Calculated properties

r2SCAN+SOC gives hole carriers in SnCdF₆ [No. 148] a S (300 K, doping 1e+18 cm⁻³) of 832 uV/K, a S (300 K, doping 1e+19 cm⁻³) of 634 uV/K, a S (300 K, doping 1e+20 cm⁻³) of 436 uV/K and a S (300 K, doping 1e+21 cm⁻³) of 239 uV/K.
r²SCAN gives schaurteite (Ca₃Ge(SO₄)₂(OH)₆·3H₂O) a largest phonon frequency in the Brillouin zone of 3624 cm⁻¹, a highest long-wavelength LO phonon frequency ω_LO of 3624 cm⁻¹, a phonon band center of 871 cm⁻¹, a Debye temperature from the mean lattice vibrational frequency of 1670 K, a maximum phonon gap width Δω_max of 1816 cm⁻¹ and a zero-point energy of 161.9 meV/atom.
HSE06+SOC gives InLaOSe₂ [No. 129] an undoped electrical conductivity over relaxation time at 900 K of 0.00027 ×10¹⁸ per Ω m s.
r²SCAN gives Sc₃O₂F₅ [No. 62] (temp. 300 K) a median mean free path (MFP) of heat-conducting phonons of 14 nm, a thermal-conductivity-weighted median phonon group velocity of 3.7 km s⁻¹ and a median phonon lifetime (heat-carrying modes) of 3.3 ps.